{"formula": "4H-SiC", "case": "Co incorporated on the C sublattice (CoC), 4H structure, cobalt shifted off the quasicubic carbon site to an interstitial-like position next to the vacancy, charge state -1", "xc": "DFT-HSE06", "remark": "from a small supercell, whose images affect the defect strongly", "shortest Co–C distance among the neighbors of Co and of its initial site [Å]": 2.04, "k_stretch(Co–C) for the C closest to Co among those adjacent to it or to its initial site [eV/Å²]": 8.4, "shortest Co–Si distance among the neighbors of Co and of its initial site [Å]": 2.07, "k_stretch(Co–Si) for the Si closest to Co among those adjacent to it or to its initial site [eV/Å²]": 13.9, "d(Co–C) for the 2nd–3rd closest C neighboring Co or its starting site [Å]": 2.07, "longitudinal force constant between Co and each of the 2nd to 3rd nearest C atoms neighboring it or its starting site [eV/Å²]": 6.5}